Simulation summary

Formula & Case & Functional & Shortest nonbonded distance from adsorbate O to surface Ir [Å] & Largest change in C-O bond length on adsorption [Å] \\
\hline
CO$_{2}$ on clean Ir(111) & molecular adsorption, coverage 0.98 nm⁻² & r2SCAN+rVV10 & 3.21 & 0.002 \\